Simulation summary

Calculations on P_C + H near the 4H-SiC/SiO2 interface (polar faces) (3.8 Å into the 4H-SiC from interface 1, the Si face, (0001), of 4H-SiC against SiO2) with hybrid DFT (HSE06) (remark: one site in one model; the passivant doesn't stay bonded at the defect; not checked against measurements) yield a binding energy (positive if bound) relative to interstitial H 7.0 Å into the 4H-SiC (Fermi level at the VBM of 4H-SiC) of -0.27 eV, a binding energy (positive if bound) relative to interstitial H 7.0 Å into the 4H-SiC (Fermi level at mid-gap of 4H-SiC) of 0.18 eV and a binding energy (positive if bound) relative to interstitial H 7.0 Å into the 4H-SiC (Fermi level at the CBM of 4H-SiC) of 0.63 eV.